polar o-phase (Pca21) Hf₀.₅Zr₀.₅O₂ (111) layer between two grounded Mo (111) contacts, film: 6 cation layers, ordered alloy, single domain, electrodes: BCC Mo strained to film, interfaces: abrupt, polarization reference: cubic fluorite / PBEsol with a finer k-mesh on r²SCAN+rVV10 geometries (remark: the same calculation in r2SCAN+rVV10 missed its lab check; the electrode is strained by up to 7.2%; includes any change in the interface's bonding) / ferroelectric modulation of the electron barrier height (polarisation away from minus towards the electrode) -0.24 eV
am-InGaZnO₄, O atom (neighbours Zn at 1.94 Å (which has 4 O), Zn at 2.04 Å (4 O), In at 2.16 Å (5 O), In at 2.17 Å (6 O); 3.98 Å from the defect) at an O vacancy (charge 0; the missing O was bonded to 1 In, 1 Ga and 1 Zn; nearest metals Zn at 1.6 Å, Ga at 1.9 Å, In at 1.9 Å, Ga at 2.6 Å and Ga at 3.0 Å), broadening width 1 eV, energies corrected to reproduce the experimental peak in ZnO / r²SCAN with a full core hole (remark: not checked against measurements; a learned potential made the glass) / X-ray absorption cross-section σ at O K-edge peak 1 of 3 1.01 Mb / O K-edge XANES peak height (absolute cross section, 2nd of 3 peaks) 0.80 Mb / peak absorption cross section σ_peak at the oxygen K edge (3rd peak out of 3) 0.55 Mb
interstitial O at the metastable form of the coincidence interface of Si-terminated NiSi2(111) with N-terminated TiN(111), solute coverage 1 atom per 0.88 nm², 7:12 coincidence cell, 10.9° rotation, TiN strained -2.8% and -2.8% / DFT (PBEsol) (remark: not checked against measurements; an idealized interface, with no sites tried inside the TiN; the clean interface may be only metastable) / E_seg,min (bulk interstitial reference in NiSi₂, negative = bound) -1.42 eV
sublimation 1/4 Cu4(C3F5O2)4(s) → CuC3F5O2(g) (C3F5O2 has SMILES O=C([O-])C(F)(F)C(F)(F)F), P1̄ molecular crystal, primitive cell of 2 formula units, disorder represented by an ordered model / PBE0-D4//rev-vdW-DF2 (remark: the same calculation in rev-vdW-DF2 missed its lab check on differences between like compounds; the crystal's bond lengths may be wrong, to judge by measurements) / vibrationless sublimation energy Δ_subE at 0 K 245.1 kJ/mol / molar sublimation enthalpy Δ_subH_m(298 K) 237.9 kJ/mol
O solute at an interstitial site of the Σ27 (1 4̄ 1)/(1̄1 4̄ 5) asymmetric boundary in fcc Cu, 35.4°, site no. 65 of 91 in order of increasing energy from a machine-learning potential, 1.23 solutes per nm² / r2SCAN meta-GGA (remark: not checked against measurements) / segregation energy relative to the most stable bulk Cu site (negative = bound) -0.54 eV
monoclinic hafnium(IV) oxide (P2₁/c, no. 14), baddeleyite-type, a < b < c setting, β = 100°, relaxed (pure) shear on the (101)[010] slip system / DFT (PBEsol) (remark: the same calculation in r2SCAN missed its lab check) / theoretical shear strength at the first true-stress peak 13.0 GPa
tetragonal copper dialuminide (I4/mcm, no. 140), substrate-free layer, 0.8 nm thick, parallel to the (100) plane, ordered fluorine adsorption at 3.5 atoms/nm² on the upper face of a slab of 8 atomic planes, each side ending in Al initially 1.09 Å from the Al plane beneath, conduction along [010] at 300 K / r2SCAN meta-GGA (remark: not checked against measurements) / ballistic Landauer conductance per width 8.17 G₀/nm / area-normalized ballistic conductance 0.792 ×10¹⁵ S/m² / ratio of ballistic conductance per cross-sectional area to that of the bulk 0.854 / electrical conductivity normalized to the bulk value for the same constant relaxation time 0.701 / ballistic conductance ratio G/G_clean (same crystallographic direction) 1.05
the reaction Ru(EtCp)2(g) + 2 CH3OH(g) + 15 O2(g) → Ru(s) + 16 CO2(g) + 13 H2(g) / r²SCAN+rVV10//rev-vdW-DF2 (remark: this method missed its lab check, putting depositions too far uphill) / electronic reaction energy ΔE_r -55.74 eV / reaction free energy ΔG(T = 200 °C, p_i = 1 bar for each gas) -63.53 eV / reaction free energy ΔG(T = 300 °C, p_i = 1 bar for each gas) -64.74 eV / reaction free energy ΔG(T = 400 °C, p_i = 1 bar for each gas) -65.99 eV
alpha-aluminum(III) oxide (R3̄c, no. 167), beryllium replacing aluminum, net charge -1, off-centre Be in the optimised geometry / r2SCAN meta-GGA / Be self-force constant along the softest principal axis 4.9 eV/Å² / intermediate principal value of the onsite force-constant tensor Φ_ii of the beryllium atom 16.4 eV/Å² / largest eigenvalue of the on-site force-constant matrix of Be 16.4 eV/Å²
SiH2(NEt2)2 adsorbed on hydroxylated rutile SnO2(110), with 4.7 terminal OH and 4.7 bridging OH per nm², coverage 0.58 per nm², reacted: SiC8H23N2 (with H from the surface, on O) / r²SCAN+rVV10 (remark: not checked against measurements; depends on the slab's thickness; other products may be lower) / reactive adsorption energy E_ads vs. gas-phase adsorbate (more negative = stronger binding) -1.19 eV
an O vacancy holding one H in amorphous Ga-Zn oxide (Ga:Zn = 1:2), mean over 7 sites with 1 Ga + 3 Zn around the site, Fermi level at the conduction band minimum, against ½O2 and ½H2 / HSE06 hybrid DFT (remark: a learned potential made the glass; not checked against measurements) / formation energy in charge state +1 3.48 eV
Si–O bond cleavage in Si(OH)₃-OHf(OH)₃ (hafnium silicate cluster model) by H₃PO₄ in aqueous solution, 3 extra explicit H2O, [etchant] = 1 M, associative pathway / ωB97M-V/C-PCM//B3LYP-D4 (remark: this method missed its lab check; includes the metal's uptake of water; the metal may hold too few waters; forms with a further bridge, which can be much lower, were left out) / Gibbs free energy of the reactant complex relative to the separated reactants at 25 °C -66.6 kJ/mol / Gibbs free energy of the first transition state (Si-O bond formation and H transfer) relative to the separated reactants at 25 °C -9.3 kJ/mol / ΔG_IM relative to the sum of the isolated reactants (adduct intermediate, T = 25 °C) -33.5 kJ/mol / G(TS2) − G(separated reactants) for the Si–O bond-breaking step at 25 °C -12.7 kJ/mol / ΔG_PC relative to isolated reactants (T = 25 °C) -64.9 kJ/mol
complex between the products Al(CH₃O)(CH₃)₂ and Si(CH₃)(OSiH₃)₃ of the gas-phase reaction of Al(CH₃)₃ with Si(OCH₃)(OSiH₃)₃, singlet; second reactant: a molecular model of a methoxy group; surface modeled: silica / ωB97M-V//ωB97X-D3(BJ) (remark: not checked against measurements) / relative enthalpy at 298 K (vs. separated reactants) -120.7 kJ/mol
the reaction SiBr2I2* → SiBrI2* + Br* on Si-terminated hexagonal MoSi2(10-11) / RPBE//rev-vdW-DF2 (remark: the surface itself rearranges; the reactant is unbound in this method, so this means little) / activation energy from the adsorbed reactant 0.78 eV
α-cristobalite SiO₂ (101) with silanol number α_OH = 4.9 nm⁻² (single silanols), surface O atom (bonded to H and Si, and to Ru of the adsorbate; 0.3 Å below the adsorbate-free surface's top heavy atom) beside the adsorbed product of the step O-Ru(C5H5)* + H2 → O-RuH* + CpH (earlier: RuCp2 binds at O-H and loses Cp as CpH), surface coverage 0.61 nm⁻² / r²SCAN on r²SCAN+rVV10 geometries (remark: the product may have lower forms) / ground-state q_Bader(O) -1.45 e / atoms-in-molecules (AIM) charge on O with the core vacancy present and its charge counted -0.87 e
2H-MoS2 (P63/mmc), Mg on Mo's site, in the growth that favours it most, with chemical potentials relative to the elements of -3.38 eV for Mg and -2.94 eV for Mo / r²SCAN+rVV10 with HSE06 band edges (remark: an unsure finite-size correction; not checked against measurements) / formation energy at the VBM for charge state -3 6.73 eV